First-principles data

r2SCAN meta-GGA run on interstitial hydrogen in low-density amorphous InGaZnO4 (5.53 g/cm³), 168-atom sample no. 8, Fermi level at the conduction band minimum, against ½H2 (remark: a learned potential made the glass; not checked against measurements) finished: defect formation energy at the lowest-energy site, q = +1 = -1.16 eV, minimum formation energy across sites in the -1 charge state, excluding non-hydride configurations at -1 = 0.62 eV